[PBEsol] SrMgPd2 [R-3m]: θD from elastic constants = 244.2 K
[PET-OMat-S (machine-learned potential)] Fe8CoPt5Ni2 [C2/m], middle pair: energy of the pair relative to the two isolated defects = -0.037 eV
[r2SCAN+SOC] LaAgIn5 [P4/mmm], neutral La antisite on the Ag site (La_Ag), 28-atom simulation cell: density of states N(E) averaged over approximately EF ± 0.4 eV = 0.479 states/eV per atom
[LDA] WCoPt2 [Cmcm]: calculated Eg = 0.00 eV
[N12] TlGeSbBr6 [P312]: mean high-frequency relative permittivity = 4.637, n∞ (orientational average) = 2.153
[PBEsol+D3(BJ)] antifluorite Mg2Ge [Fm-3m], (111) surface, 14.7 Å film: ionisation energy = 3.29 eV
[r2SCAN] CsK2Br3 [Immm]: average volume per atom = 40.6 A^3/atom
[PBEsol] CaLa2Zn [P4/mmm], neutral Ca monovacancy (V_Ca), vs. pure elements, 32 atoms/cell: formation enthalpy = 1.30 eV